Calculated properties

anatase TiO<sub>2</sub>/GeO<sub>2</sub> (100) superlattice, 2:2 cation layers per repeat, no external stress / HSE06 on r2SCAN+rVV10 geometries (remark: not checked against measurements) / energy relative to 0.5 anatase TiO2 + 0.5 rutile GeO2: 143.7 meV per formula unit